1. F-43m SiC(110)/Pnma GdScO3(100) interface: r²SCAN+rVV10 work of interfacial separation 3.01 J m⁻², shortest film–substrate distance 1.68 Å, interfacial dipole energy 2.58 eV
2. Fm-3m Cu(110) on Pnma SrV2O6(001): r²SCAN+rVV10 with HSE06 band edges (remark: this method failed a lab check: a barrier's change between two metals on one substrate) n-SBH 0.571 eV, p-SBH 3.63 eV
3. P4/mmm TiAl(101)/P31c Si3N4(10-10) interface: r²SCAN+rVV10 shortest film–substrate distance 1.90 Å, interfacial dipole energy -1.61 eV
4. Fm-3m Al(111)/C2/c Al2Ge2O7(100) interface: r²SCAN+rVV10 (remark: this method failed a lab check: work of separation) work of interfacial separation 1.47 J m⁻²